First-principles data

Crystal  Space group  Case  Theory  Remark  Result
aqueous cleavage of the Si-O bond of SiH2(OSiH3)-OSiH3 (a cluster model of hydrogen silsesquioxane) by water (helped by H3PO4)  -  microsolvated by 3 extra waters, 1 mol/L etchant, associative route  ωB97M-V/C-PCM//B3LYP-D4  this method missed its lab check  largest free energy barrier at 25 °C measured from the reactants or any preceding minimum 87.2 kJ mol⁻¹; log₁₀(k_TST/s⁻¹) per bond (25 °C, [etchant] = 1 M) -2.5
Ru(0001) (clean surface)  -  reaction [C4H7O]* + Ru(tmm)(CO)3 → [C4H7O]Ru(tmm)(CO)2* + CO (Ru(tmm)(CO)3 = tricarbonyl(trimethylenemethane)ruthenium) at a full inhibitor layer of butanal (bound by butanal → C4H7O* + ½ H2; 3.8 per nm²), less one molecule per cell,, in-plane cell area 1.57 nm²  r2SCAN+rVV10  not checked against measurements; from a constrained structure, not a true saddle  transition-state energy relative to the separated reactants -0.85 eV
the reaction Mo(NH)(CO)2* → Mo(CO)2* + NH* on Mo/N-terminated β-Mo2N(001)  -  -  r2SCAN+rVV10//rev-vdW-DF2  the same calculation in rev-vdW-DF2 missed its lab check  activation energy (E_a) relative to the adsorbed reactant state 0.79 eV
antipolar orthorhombic (Pbca) HfO2 with Sc on 6.25% of the cation sites, compensating vacancies on 1.56% of the O sites and uncompensated vacancies on 1.56% of the O sites  -  stress-free, one quasi-random Hf30Sc2O62 cell  PBEsol  not checked against measurements  relative energy (polar Pca2_1 phase = 0) -11.9 meV per formula unit
appearance of F⁺ from gaseous NbF5(PH3) under electron impact (co-products: NbF4(PH3) + 2 e⁻)  -  -  r2SCAN-D4//ωB97X-D3(BJ)  not checked against measurements  thermochemical threshold E_th(0 K) 23.05 eV
H-covered GaN(0001), strained by −3.0% in its plane  -  reaction H* + H* → H2(g) (recombinative desorption) at two neighbouring top atoms (Ga-H and Ga-H), fractional H surface coverage 0.75, slab supercell with 0.99 nm² surface area per side  HSE06-D3(BJ)//r2SCAN+rVV10  not checked against measurements  reaction energy with products at infinite separation 2.57 eV; ΔE_r to the adsorbed product state, prior to desorption 2.33 eV; desorption energy of the gaseous product 0.24 eV
amorphous SiO2 with 4.1 OH per nm²  -  bis(ethylcyclopentadienyl)ruthenium adsorbed on a full inhibitor layer of HCOOH (bound by HCOOH + OH* → CHO2* + H2O; 4.1 per nm²), 1.45 nm² cell  transition-state theory on optB88-vdW//r2SCAN+rVV10  not checked against measurements; one patch of a glass that a learned potential made; the slab has a lower form; with estimated vibrations  Arrhenius activation energy for molecular desorption (250 °C) 0.94 eV; log10 of the rate constant for non-dissociative desorption in s⁻¹ at 150 °C 7.0; log10 of the rate constant for non-dissociative desorption in s⁻¹ at 250 °C 9.2; log10 of the rate constant for non-dissociative desorption in s⁻¹ at 350 °C 10.6
zinc-blende AlAs  #216  Zn_i defect, q = +2, without phonon-carrier scattering  r2SCAN + T-matrix and Boltzmann transport  this method missed its lab check on dopants that give free carriers; the defect's scattering is probably a little low  κ_lat(300 K) at a defect concentration of 1×10¹⁷ cm⁻³ 100 W/(m K); 300 K lattice thermal conductivity at a defect density of 1E18 cm-3 97.3 W/(m K); κ_lat(300 K) at a defect concentration of 1×10¹⁹ cm⁻³ 78.1 W/(m K); phonon thermal conductivity at 300 K and a defect density of 1 × 10²⁰ cm⁻³ 37.8 W/(m K); lattice thermal conductivity at 300 K for a defect concentration of 1 × 10²¹ cm⁻³ 14.8 W/(m K)
alpha-Al2O3  -  Zn_Al defect, lowest-energy configuration for each charge state  r2SCAN  not checked against measurements  lowest principal value of the elastic dipole tensor for q = -1, E_F = E_VBM (positive = expansive) 2.3 eV; middle principal elastic dipole moment at charge -1, Fermi level at VBM (sign convention: positive expands the crystal) 12.5 eV; largest eigenvalue of the defect force-dipole tensor at charge -1, with the Fermi level at the valence band edge (positive when the defect expands the lattice) 12.5 eV
Al2Sc  #227  complex of one Sc atom on an Al site and one Al vacancy  RPBE  the same calculation in r2SCAN missed its lab check on diffusion in compounds  migration barrier E_m 0.89 eV; E_a of diffusion including the defect formation energy, stoichiometric compound at 300 °C 3.29 eV
AlCl3F* on Al-terminated Al3Ti(110)  -  -  optB88-vdW//rev-vdW-DF2  the same calculation in rev-vdW-DF2 missed its lab check; some starts fell apart, so it may be short-lived  energy of formation from Al(s), HCl(g), HF(g) and H2(g) -6.91 eV
process NH3 + SiF(OH)3 → HF + Si(OH)3(NH2) in the aqueous phase  -  1 M undissociated species in pure water, implicit solvent only  LC-ωPBE-D3(BJ)/SMD//B3LYP-D4  checked against only a few measurements; the continuum hydrates HF too weakly  free-energy change ΔG from reactants to products at 25 °C 74.2 kJ mol⁻¹
amorphous InGaZnO4 (cooled at 270 K/ps)  -  O atom (neighbours Zn at 1.93 Å (which has 3 O), Zn at 2.02 Å (4 O), In at 2.10 Å (5 O), In at 2.25 Å (6 O); 2.25 Å from the defect) at an O vacancy (charge +2; the missing O was bonded to 1 In and 3 Zn; nearest metals Zn at 1.9 Å, Zn at 2.1 Å, In at 2.6 Å, Zn at 2.9 Å and Ga at 3.3 Å)  r2SCAN ΔSCF  not checked against measurements; a learned potential made the glass; includes a lasting rearrangement of the glass; without the cell's charged background, about 0.2 eV higher per unit of positive charge  O 1s core-level binding energy shift relative to the O average in the defect-free film 0.37 eV
charge-compensated Gd/Ga co-doped polar orthorhombic Hf0.5Zr0.5O2 (Pca2_1) with Gd on 6.25% and Ga on 6.25% of cation sites and vacancies on 3.12% of O sites  -  fully relaxed, single Hf14Zr14Gd2Ga2O62 SQS  r2SCAN  not checked against measurements  a lattice parameter 5.261 Å; unit-cell parameter b 5.079 Å; unit-cell edge c 5.093 Å
the gas-phase dissociation Sb(OEt) → Sb + OEt  -  -  ωB97M-V//ωB97X-D3(BJ)  not checked against measurements; a structure keeps a stray imaginary mode  D_0 2.45 eV
substitutional nitrogen impurity (N_O) in amorphous In-Ga-Zn-O of composition In:Ga:Zn = 1:4:1  -  on a host O site, original nearest neighbours Ga (1.83 Å), Ga (1.87 Å) and In (2.25 Å)  HISS  a learned potential made the glass; not checked against measurements, and a related check on crystals missed; one site in one model  E_CBM - E(+1/-1) 1.71 eV; E(+1/-1) - E_VBM 2.47 eV